Computed values

When Li2 Lu1 O4 Y1 [P4/mmm, tetragonal] is calculated with r2SCAN, the net spin moment is 0.00 μB per atom.